DFT results

single O vacancy in the near-interface region of an amorphous Al2O3/(-201)-oriented β-Ga2O3 structure, 6.0 Å into the β-Ga2O3 from interface 1, total charge 0, reaction: the O vacancy + H2 → 2 H on its cations
functional: RPBE + transition-state theory with a kT/h prefactor
remark: one path at one site in one model; not checked against measurements
log10(k_rev/s⁻¹) with zero-point energy correction at 125 °C: -6.3
log10(k_rev/s⁻¹) with zero-point energy correction at 400 °C: 1.8

near-interface Si dangling-bond defect backed by one N and two C at nitrided SiO₂ on 4H-SiC(11-20), 0.6 Å into the 4H-SiC from interface 2, total charge -1, reaction: Si-H → bare Si + H in a nearby bond
functional: HSE06 + transition-state theory with a kT/h prefactor
remark: one path at one site in one model; the bonds that change differ from those named; this method missed its lab check
log10(k_rev/s⁻¹) with zero-point energy correction at 125 °C: 10.8
log10(k_rev/s⁻¹) with zero-point energy correction at 400 °C: 11.9

O vacancy near the amorphous HfO2/amorphous In3GaZn2O8 interface, 0.5 Å into the amorphous In3GaZn2O8 from interface 2, total charge 0, reaction: the O vacancy + H2 → 2 H on its cations
functional: RPBE + transition-state theory with a kT/h prefactor
remark: one path at one site in one model; may include a change elsewhere in the stack; not checked against measurements
log10(k_rev/s⁻¹) with zero-point energy correction at 125 °C: 4.0
log10(k_rev/s⁻¹) with zero-point energy correction at 400 °C: 7.9

Si DB with Si_2O backbonding near the interface of HfO2/SiO2/Si(001), 0.6 Å into the Si from interface 1, the upper (001) face of Si against SiO2, total charge +1, reaction: Si-H + H in a bond of the channel → bare Si + H2
functional: HISS + transition-state theory with a kT/h prefactor
remark: one path at one site in one model; the same calculation in HSE06 missed its lab check
log10(k_rev/s⁻¹) with zero-point energy correction at 125 °C: 3.1
log10(k_rev/s⁻¹) with zero-point energy correction at 400 °C: 7.3